Calculations on Ta2MnB2 [Immm] with r²SCAN yield a plasma frequency ω_p of 3.28 eV, a Fermi-surface rms average of v_F of 3.13 ×10⁵ m/s, a bulk resistivity × electron mean free path of 15.9 ×10⁻¹⁶ Ω m², a minimum plasma frequency of 2.65 eV, a largest intraband plasma frequency of 3.81 eV and a ρλ along the most favorable axis of 12.1 ×10⁻¹⁶ Ω m². With r²SCAN, we obtain for Ni8GeAs2 [C2/m] a plasma frequency ω_p of 3.62 eV, a Fermi-surface rms average of v_F of 3.20 ×10⁵ m/s, a bulk resistivity × electron mean free path of 12.7 ×10⁻¹⁶ Ω m², a minimum plasma frequency of 3.00 eV, a largest intraband plasma frequency of 4.10 eV and a ρλ along the most favorable axis of 10.2 ×10⁻¹⁶ Ω m². With r²SCAN, we obtain for Mn4Pd5In [Pmmm] a plasma frequency ω_p of 2.48 eV, a Fermi-surface rms average of v_F of 4.01 ×10⁵ m/s, a bulk resistivity × electron mean free path of 39.0 ×10⁻¹⁶ Ω m², a minimum plasma frequency of 1.87 eV, a largest intraband plasma frequency of 3.31 eV and a ρλ along the most favorable axis of 27.5 ×10⁻¹⁶ Ω m². Calculations on Zr2Pd8Si [Immm] with r²SCAN yield a plasma frequency ω_p of 2.91 eV, a Fermi-surface rms average of v_F of 3.91 ×10⁵ m/s, a bulk resistivity × electron mean free path of 26.4 ×10⁻¹⁶ Ω m², a minimum plasma frequency of 2.02 eV, a largest intraband plasma frequency of 3.63 eV and a ρλ along the most favorable axis of 15.9 ×10⁻¹⁶ Ω m².